Simulation summary

ordered Hf₀.₅Ti₀.₅Al (P4/mmm), [001], [110] shear strain component = +3% by r²SCAN → frequency of the lowest Γ-point optical mode (negative values denote imaginary frequencies) 212.9 cm-1